InGaZnO4 (amorphous, low density, 5.53 g/cm³), O atom (bonded to 1 In and 2 Ga; 3.02 Å from the defect) at an O vacancy (charge +2; the missing O was bonded to 2 In, 1 Ga and 1 Zn; nearest metals Zn at 2.2 Å, In at 2.5 Å, In at 2.6 Å, Ga at 3.0 Å and Ga at 3.3 Å) by HSE06 on r2SCAN geometries (remark: such values missed their lab check; a learned potential made the glass; includes a lasting rearrangement of the glass) → quadrupole coupling C_Q of ¹⁷O 5.94 MHz